Calculated properties

compound	space group	system	theory	remark	result
Ti13Ge2O30	Pmmm	-	DFT (r2SCAN)	-	crystal density 4.17 g/cc; cohesive energy Ec 6.48 eV atom⁻¹
Ti3Nb7B20	Pmmm	-	DFT (r2SCAN)	-	crystal density 6.20 g/cc; energy above the convex hull of competing phases 0 meV atom⁻¹; cohesive energy Ec 6.97 eV atom⁻¹; Fermi-level density of states 0.26 per eV per atom
Ag2GeO3	P2_12_12_1, No. 19	interstitial H (H_{i})	the study of a defect in DD-RSH-CAM (with r2SCAN's lattice and size correction)	-	H⁺ interstitial formation energy for EF at the top of the valence band (DD-RSH-CAM, chemical potential set by H2 gas) -1.79 eV
Rh4GeO8	F-43m	-	hybrid DFT (HSE06)	-	magnetic moment per atom 0.00 μB/atom
Cu2BeSiTe4	I-4, No. 82	-	r2SCAN+rVV10	-	bulk modulus K 62 GPa
Ta3V14S32	P3m1, No. 156	-	DFT (r2SCAN)	-	calculated electronic band gap 0.00 eV
Ba18Y11BiMo6O54	C2/m, No. 12	-	hybrid DFT (HSE06)	-	calculated electronic band gap 0.89 eV
LiNi4O8	C2/m, No. 12	-	r2SCAN+U	-	calculated electronic band gap 0.34 eV
Mg2Sc2O5	C2/c, No. 15	-	DFT (r2SCAN)	-	calculated electronic band gap 4.20 eV
Mg4MoZn5Sn6As16	P-4, No. 81	-	r2SCAN+rVV10	-	crystal density 4.95 g/cc; cohesive energy Ec 3.10 eV atom⁻¹
Dy3Ni3Cu(021) slab	Cmcm, No. 63	-	the study of adsorption in HSE06 (starting from r2SCAN's structures)	-	H adsorption energy (HSE06) -0.82 eV; CH3 adsorption energy (HSE06) 0.09 eV; HSE06-calculated ΔE_H* − ΔE_CH3* -0.91 eV
Zr3GeN	Cmcm, No. 63	-	DFT (r2SCAN)	-	bulk modulus K 166 GPa
ScAlO3 perovskite	Pnma	(112) surface, against: SiC	HSE06, as a correction to r2SCAN	-	ionization energy I from DFT-HSE06 8.39 eV; electron affinity (EA) from the HSE06 hybrid functional 1.77 eV
TlLaMo2O8	I-4, No. 82	missing Tl atom (v_{Tl})	the study of a defect (r2SCAN, against HSE06's band edges, with one trapped carrier's self-interaction removed)	-	defect formation energy E_f (EF at midgap, most favorable chemical potentials) 0.13 eV
Zn5Ga16Sn3SbAs23(001) slab	P1, No. 1	slab: large	DFT (r2SCAN)	-	meta-GGA (r2SCAN) adsorption energy for *H -0.75 eV; meta-GGA (r2SCAN) adsorption energy for *O 0.76 eV; r2SCAN adsorption energy of H relative to that of O -1.51 eV
ZnIn(PO4)(SO4)	I-4m2, No. 119	-	DFT (r2SCAN)	-	heat of formation -1.82 eV atom⁻¹
Se4N4	C2/c	-	r2SCAN+rVV10	-	cell volume per atom 18.1 A^3/atom
AgPt3O4	Pm-3n	-	DFT (r2SCAN)	-	cell volume per atom 11.9 A^3/atom
Be2Al5Si2As9	C222_1, No. 20	-	hybrid DFT (HSE06)	-	magnetic moment per atom 0.00 μB/atom
HfTiRu2	P4/mmm, No. 123	-	DFT (r2SCAN)	-	cell volume per atom 15.7 A^3/atom
M-fergusonite DyTaO4(010) slab	-	against: InP	DFT (r2SCAN)	4f levels left out	semi-local DFT ionization potential (IP) 7.87 eV; electron affinity χ from a semilocal functional 3.24 eV
Ta2Co3Ir3	Im-3m, No. 229	-	DFT (r2SCAN)	-	heat of formation -0.39 eV atom⁻¹
Rb2TlPt3Ir3B7N7Te12	P3, No. 143	-	hybrid DFT (HSE06)	-	calculated smallest valence-to-conduction band separation at the same k-point 0.54 eV
Au2Al3Pb	P4/nmm	(001) surface	DFT (r2SCAN)	-	surface energy 0.56 J m⁻²